When gaseous HCOOH is calculated with PBE0-D3(BJ), the shortest C-O distance is 1.190 Å, the longest C-O distance is 1.33 Å, the C-H distance is 1.10 Å and the O-H distance is 0.97 Å.
We ran ωB97X-D3(BJ) on gaseous CF3CH2OH⁻ (doublet, in loosely held pieces, anion of: 2,2,2-trifluoroethanol) (remark: the ion is at best metastable) and found that its shortest C-O distance is 1.365 Å, its shortest O-H distance is 1.131 Å, its shortest C-H distance is 1.102 Å, its C-C distance is 1.516 Å and its shortest C-F distance is 1.344 Å.